DFT results

Within r²SCAN, BaPtTeO₆ (P312) (600 K) is found to have a lattice thermal conductivity of 4.0 W/(m K), an isotopically pure lattice thermal conductivity of 4.1 W/(m K), a lattice thermal conductivity in 100 nm grains of 3.3 W/(m K), a lattice thermal diffusivity of 1.6 mm²/s, an isochoric heat capacity of 2.46 MJ/(m³ K) and a heat capacity weighted anharmonic linewidth percent of frequency of 1.8. Y₃MoO₆ (R-3) (600 K) was studied in r2SCAN+U, where its lattice thermal conductivity equals 7.2 W/(m K), its isotopically pure lattice thermal conductivity equals 7.3 W/(m K), its lattice thermal conductivity in 100 nm grains equals 4.7 W/(m K), its lattice thermal diffusivity equals 2.6 mm²/s, its isochoric heat capacity equals 2.74 MJ/(m³ K) and its heat capacity weighted anharmonic linewidth percent of frequency equals 2.5. Within r²SCAN, GdSF (P4/nmm) (300 K) is found to have a lattice thermal conductivity of 5.1 W/(m K), an isotopically pure lattice thermal conductivity of 5.1 W/(m K), a lattice thermal conductivity in 100 nm grains of 3.6 W/(m K), a lattice thermal diffusivity of 2.3 mm²/s, an isochoric heat capacity of 2.24 MJ/(m³ K) and a heat capacity weighted anharmonic linewidth percent of frequency of 2.3. Within r²SCAN, CsAs₃O₈ (C2/c) (600 K) is found to have a lattice thermal conductivity (a) of 1.4 W/(m K), a lattice thermal conductivity (b) of 1.3 W/(m K) and a lattice thermal conductivity (c) of 1.9 W/(m K).